DFT results

Calculations on Pb2RuTaO6 (space group P4/mmm) (at 5 GPa) with TPSS yield a density of states within about 0.2 eV of the Fermi energy of 0.243 states/eV per atom, a near-E_F spin polarization of -70.18 % and a largest local spin magnetic moment μ_spin of 0.759 μB. Calculations on VPd7 (space group I4/mmm) (+2% biaxial strain in the (110) plane) with DFT (r2SCAN) (remark: doubtful: the average over energy may be far from the value at the Fermi level itself, and can even change the other way) yield a density of states within about 0.2 eV of the Fermi energy of 0.940 states/eV per atom. With SG4, we obtain for RuCoAg2Al6 (space group P3m1) a density of states within about 0.2 eV of the Fermi energy of 0.341 states/eV per atom. Calculations on Y4AgAuZn2 (space group Pmm2) with BLYP yield a density of states within about 0.2 eV of the Fermi energy of 0.793 states/eV per atom.